DFT results

compound  system  method  remark  result
low-cristobalite SiO2(101) (single-silanol coverage: 4.9 nm⁻²)  band of the twist of NH2 bonded to Hf and N (mixed with the rock of NH2 bonded to Hf and N; bend of NH bonded to Hf and N; one mode per cell) at the reacting site after the step O-HfCl3* + N2H4 → O-HfCl2(NHNH2)* + HCl (earlier: HfCl4 binds at O-H and loses Cl as HCl), supercell cross-section 1.6 nm²  rev-vdW-DF2  not checked against measurements; the product may have lower forms  IR intensity per cell from the dynamic dipole normal to the surface 5.5 km/mol
H/Si(001)-(2×1) (fully covered apart from the reacting sites)  band of the antisymmetric Si-H stretch of SiH3 bonded to Ge (2 modes per cell) at the reacting site after the step Si2H6(g) → SiH3* + SiH3* (at neighbouring atoms of two dimers in one row (bare Si and bare Ge)), supercell cross-section 2.4 nm²  PBEsol  not checked against measurements; the product may have lower forms; rough, from few k-points  total in-plane IR intensity per cell (both components added) 49 km/mol